| compound | space group | functional | density of electronic states g(E) within roughly 0.2 eV on either side of the Fermi level [states/eV per atom] | average electron speed at the Fermi level [10⁵ m/s] |
|---|---|---|---|---|
| Os | P63/mmc | r²SCAN | 0.573 | 8.195 |